Simulation summary

We ran r2SCAN+rVV10 on a C atom (in C3H8HfN; bonded to 3 H and N) of the adsorbed product of the step O-H* + (O)2Hf(NEtMe)2* → (O)3Hf(NEtMe)* + HNEtMe (earlier: Hf(NEtMe)4 binds at O-H and loses NEtMe as HNEtMe, then the grafted group loses NEtMe as HNEtMe to another O-H) on hydroxylated monoclinic HfO₂(001) surface (7.6 bridging OH/nm²) (coverage = 0.95/nm2) (remark: the product may have lower forms) and found that its bond length C-H is 1.10 Å, its bond length C-N is 1.45 Å and its height above the adsorbate-free surface's top heavy atom is 3.6 Å.
We ran r2SCAN+rVV10 on a C atom (in a molecule with no bond to the surface; bonded to 3 H and Si; one of 3 alike) of intact adsorbed SiMe3(OH) on α-cristobalite SiO2(101) with 4.9 single silanols per nm² (coverage 0.61 per nm²) and found that its bond length C-H is 1.09 Å, its bond length C-Si is 1.86 Å and its height above the adsorbate-free surface's top heavy atom is 3.5 Å.
When a C atom (in C9H24HfN3; bonded to 2 H, N and C; one of 3 alike) of reacted Hf(NEtMe)4 (split into C9H24HfN3 (on Al and N) and C3H8N (on Al)) on clean AlN(101̄0) (coverage = 0.59/nm2) is calculated with r2SCAN+rVV10 (remark: other products may be lower), the bond length C-H is 1.09 Å, the bond length C-N is 1.48 Å, the bond length C-C is 1.54 Å and the height above the adsorbate-free surface's top heavy atom is 2.4 Å.
When a C atom (in C5H5Mg; bonded to H and 2 C, and to N of the surface) of reacted MgCp2 (split into C5H5Mg (on N and Si) and C5H5 (on Si)) on bare β-Si3N4(0001) (coverage 0.67 per nm²) is calculated with r2SCAN+rVV10 (remark: the surface is metastable, as it has a lower form; other products may be lower), the bond length C-H is 1.09 Å, the shortest bond length C-C is 1.57 Å, the longest bond length C-C is 1.59 Å, the bond length C-N (to the surface) is 1.47 Å and the height above the adsorbate-free surface's top heavy atom is 0.9 Å.
When a C atom (in C8H23HfN4; bonded to 3 H and N; one of 7 alike) of reacted Hf(NMe2)4 (split into C8H23HfN4 (on C) and H (on C)) on bare diamond(100), with symmetric dimers (2×1) (coverage 0.99 per nm²) is calculated with r2SCAN+rVV10 (remark: other products may be lower), the bond length C-H is 1.10 Å, the bond length C-N is 1.45 Å and the height above the adsorbate-free surface's top heavy atom is 4.9 Å.
We ran r2SCAN+rVV10 on a C atom (in C5H5; bonded to H and 2 C; one of 2 alike) of the adsorbed product of the step RuCp2 → Ru(C5H5)* + C5H5* on O-covered Pt(111) (0.25 ML, fcc sites, 2×2) (coverage = 0.94/nm2) (remark: the program warned about the relaxation's electronic state; the product may have lower forms) and found that its bond length C-H is 1.08 Å, its shortest bond length C-C is 1.36 Å, its longest bond length C-C is 1.46 Å and its height above the adsorbate-free surface's top heavy atom is 1.8 Å.
When a C atom (in C4H10AlO; bonded to H, O and 2 C) of the adsorbed product of the step O-H* + AlMe2(OiPr) → O-AlMe(OiPr)* + CH4 on chlorinated α-Al₂O₃(0001), with 5.1 terminal Cl and 5.1 bridging OH per nm² (coverage = 0.73/nm2) is calculated with r2SCAN+rVV10 (remark: the product may have lower forms), the bond length C-H is 1.09 Å, the bond length C-O is 1.47 Å, the bond length C-C is 1.51 Å and the height above the adsorbate-free surface's top heavy atom is 0.7 Å.
We ran r2SCAN+rVV10 on a C atom (bonded to 3 H and C; one of 4 alike) of intact adsorbed Zr(NEtMe)4 on bare (1̄11) surface of monoclinic ZrO₂ (coverage = 0.75/nm2) and found that its bond length C-H is 1.09 Å, its bond length C-C is 1.53 Å and its height above the adsorbate-free surface's top heavy atom is 3.0 Å.
We ran r2SCAN+rVV10 on a C atom (bonded to H, O and 2 C) of intact adsorbed iPrOH on clean (111) facet of bixbyite-structured In₂O₃ (coverage = 0.56/nm2) and found that its bond length C-H is 1.10 Å, its bond length C-O is 1.45 Å, its shortest bond length C-C is 1.51 Å, its longest bond length C-C is 1.52 Å and its height above the adsorbate-free surface's top heavy atom is 2.2 Å.
We ran r2SCAN+rVV10 on a C atom (in C4H10AlO; bonded to H, O and 2 C) of the adsorbed product of the step O-H* + AlMe2(OiPr) → O-AlMe(OiPr)* + CH4 on hydroxylated wz-ZnO(0001) (5.6 μ-OH nm⁻²) (coverage = 0.92/nm2) (remark: the slab has an unscreened polarization field; the product may have lower forms) and found that its bond length C-H is 1.10 Å, its bond length C-O is 1.44 Å, its bond length C-C is 1.52 Å and its height above the adsorbate-free surface's top heavy atom is 1.7 Å.
When a C atom (in CH4Al; bonded to 3 H and Al) of reacted AlHMe2 (split into CH4AlCl (with Cl from the slab, on Cl) and CH3 (on Si)) on Si(100)-(2×1) with two Cl atoms per dimer, one at each end (coverage = 0.85/nm2) is calculated with r2SCAN+rVV10 (remark: other products may be lower), the bond length C-H is 1.09 Å, the bond length C-Al is 1.94 Å and the height above the adsorbate-free surface's top heavy atom is 2.5 Å.
When a C atom (in C2H5O; bonded to 3 H and C) of reacted EtOH (split into C2H5O (on Si) and H (on C)) on adsorbate-free 4H-SiC(112̄0) surface (coverage = 0.93/nm2) is calculated with r2SCAN+rVV10 (remark: other products may be lower), the bond length C-H is 1.09 Å, the bond length C-C is 1.51 Å and the height above the adsorbate-free surface's top heavy atom is 3.3 Å.
We ran r2SCAN+rVV10 on a C atom (in C2H5Ga; bonded to 2 H, C and Ga) of the adsorbed product of the step O-H* + O-GaEt2* → (O)2GaEt* + C2H6 (earlier: GaEt3 binds at O-H and loses Et as C2H6) on a-InGaZnO₄ (6.9 OH/nm²) (coverage = 0.86/nm2) (remark: one small patch, and a learned potential made the glass; the surface is metastable, as it has a lower form; the product may have lower forms) and found that its bond length C-H is 1.09 Å, its bond length C-C is 1.53 Å, its bond length C-Ga is 1.94 Å and its height above the adsorbate-free surface's top heavy atom is 1.0 Å.
We ran r2SCAN+rVV10 on a C atom (bonded to H and 2 C, and to Mo of the surface; C-C 1.47 Å, C-surface Mo 2.25 Å; one of 2 alike) of intact adsorbed (benzene)(1,3-cyclohexadiene)ruthenium on bare Mo(110) (coverage 0.89 per nm²) (remark: partly dissociated, with a bond stretched by over 18%) and found that its bond length C-H is 1.09 Å and its height above the adsorbate-free surface's top heavy atom is 2.3 Å.
We ran r2SCAN+rVV10 on a C atom (bonded to 3 H and Al; one of 2 alike) of intact adsorbed AlMe2Cl on NH/TiN(111) (1 ML, bulk-continuation N sites) (coverage = 1.08/nm2) (remark: an idealized termination; a bond of the surface opens) and found that its bond length C-H is 1.10 Å, its bond length C-Al is 1.99 Å and its height above the adsorbate-free surface's top heavy atom is 2.8 Å.
When a C atom (bonded to 3 H and O) of intact adsorbed MeOH on clean GaN(101̄0) (coverage = 1.01/nm2) is calculated with r2SCAN+rVV10 (remark: at best metastable, as a reacted form is lower), the bond length C-H is 1.09 Å, the bond length C-O is 1.45 Å and the height above the adsorbate-free surface's top heavy atom is 2.5 Å.
We ran r2SCAN+rVV10 on a C atom (in CH3S; bonded to 3 H and S) of reacted MeSH (split into CH3S (on Rh) and H (on Rh)) on clean (111) surface of rhodium (coverage = 1.01/nm2) (remark: other products may be lower) and found that its bond length C-H is 1.09 Å, its bond length C-S is 1.81 Å and its height above the adsorbate-free surface's top heavy atom is 3.4 Å.
We ran r2SCAN+rVV10 on a C atom (bonded to H, 2 C and Pt) of intact adsorbed Pt(MeCp)Me3 on bare cubic TaN(100), distorted (coverage 0.65 per nm²) (remark: the thin slab distorts; the surface is metastable, as it has a lower form; partly dissociated, with a bond stretched by over 18%) and found that its bond length C-H is 1.09 Å, its shortest bond length C-C is 1.40 Å, its longest bond length C-C is 1.45 Å, its bond length C-Pt is 2.40 Å and its height above the adsorbate-free surface's top heavy atom is 3.4 Å.
We ran r2SCAN+rVV10 on a C atom (in C2H6Al; bonded to 3 H and Al; one of 2 alike) of the adsorbed product of the step O-H* + AlMe3 → O-AlMe2* + CH4 on Si₀.₅Ge₀.₅(100) with Si–OH and Ge–H on every dimer, alternating sides along the dimer row (coverage = 0.82/nm2) (remark: one random arrangement of the alloy; the product may have lower forms) and found that its bond length C-H is 1.09 Å, its bond length C-Al is 1.94 Å and its height above the adsorbate-free surface's top heavy atom is 1.9 Å.
When a C atom (in C5H7CuO2; bonded to H and 2 C) of the adsorbed product of the step Cu(acac)2 → Cu(acac)* + acac* on clean (111) surface of iridium (coverage = 0.98/nm2) is calculated with r2SCAN+rVV10 (remark: the product may have lower forms), the bond length C-H is 1.08 Å, the bond length C-C is 1.40 Å and the height above the adsorbate-free surface's top heavy atom is 5.0 Å.